Simulation summary

compound; system; method; remark; result
InGaZnO4:Si (R3m, 11.1% substitution on the Zn site, [Si] = 1.4×10²¹ cm⁻³); crystal with Ga and Zn in separate layers, periodic array of neutral dopants, at the undoped r2SCAN lattice, no spin-orbit coupling; DFT (r2SCAN); not checked against measurements; free electrons per dopant 2
InAs (F-43m) with S replacing 3.7% of the As atoms (6.6×10²⁰ cm⁻³); periodic array of neutral dopants, at the undoped r2SCAN+rVV10 lattice, no spin-orbit coupling; TASK on r2SCAN geometries; not checked against measurements; free electrons per dopant 1
InGaZnO4 (R3m) with Zr on 6.25% of the In sites (7.7×10²⁰ cm⁻³); crystal with Ga and Zn in separate layers, periodic array of neutral dopants, at the undoped r2SCAN lattice, no spin-orbit coupling; DFT (r2SCAN); not checked against measurements; free electrons per dopant 1
In-site-doped InGaZnO4 (R3m, Si/(Si + In) = 4 at.%, N_Si = 4.9×10²⁰ cm⁻³); crystal with Ga and Zn in separate layers, periodic array of neutral dopants, at the undoped r2SCAN lattice, no spin-orbit coupling; LAK on r2SCAN geometries; not checked against measurements; free electrons per dopant 1
heavily antimony-doped SnO2 (P42/mnm) with 3.12% tin-site substitution (8.6×10²⁰ cm⁻³); periodic array of neutral dopants, at the undoped r2SCAN lattice, no spin-orbit coupling; HSE06 on r2SCAN geometries; not checked against measurements; "free electrons per dopant 1; calculated host bandgap before doping 2.827 eV"
Te-substituted Si3Ge (P-4m2, 4.17% of the Si sublattice, dopant concentration 1.5×10²¹ cm⁻³); ordered alloy, periodic array of neutral dopants, site beside 2 Si and 2 Ge, at the undoped r2SCAN lattice, site symmetry mm2, no spin-orbit coupling; TASK on r2SCAN geometries; "not checked against measurements; another form is close in energy, and other methods may prefer it"; free electrons per dopant 2
ZnO (P63mc) with Sb on 2.78% of the Zn sites (1.2×10²¹ cm⁻³); periodic array of neutral dopants, at the undoped r2SCAN lattice, site symmetry 3m, no spin-orbit coupling; DFT (r2SCAN); "not checked against measurements; another form is close in energy, and other methods may prefer it; one dopant per cell can't show mixed charge states"; free electrons per dopant 1
Si3Ge (P-4m2) doped with tellurium to 7.5×10²⁰ cm⁻³ (2.08% of the silicon sites); ordered alloy, periodic array of neutral dopants, site beside 2 Si and 2 Ge, at the undoped r2SCAN lattice, site symmetry mm2, no spin-orbit coupling; DFT (r2SCAN); "not checked against measurements; another form is close in energy, and other methods may prefer it"; free electrons per dopant 2
heavily doped β-Ga2O3 (C2/m) in which Zr occupies 2.5% of the Ga positions (N_Zr = 9.5×10²⁰ cm⁻³); periodic array of neutral dopants, site beside 6 O, at the undoped r2SCAN lattice, no spin-orbit coupling; TASK on r2SCAN geometries; not checked against measurements; free electrons per dopant 1
monoclinic β polymorph of Ga2O3 (C2/m) with O-site Cl doping (site fraction 5.56%, dopant density 3.2×10²¹/cm³); periodic array of neutral dopants, site beside 3 Ga (1 of them tetrahedral), at the undoped r2SCAN lattice, no spin-orbit coupling; DFT (r2SCAN); not checked against measurements; free electrons per dopant 1
ZnO (P63mc) with Ga on 2.78% of the Zn sites (1.2×10²¹ cm⁻³); periodic array of neutral dopants, at the undoped r2SCAN lattice, no spin-orbit coupling; HSE06 on r2SCAN geometries; not checked against measurements; "free electrons per dopant 1; calculated host bandgap before doping 2.514 eV"
P6₃mc phase of GaN with 2.08% of its gallium atoms replaced by tin (9.2×10²⁰ cm⁻³); periodic array of neutral dopants, at the undoped r2SCAN lattice, no spin-orbit coupling; LAK on r2SCAN geometries; not checked against measurements; free electrons per dopant 1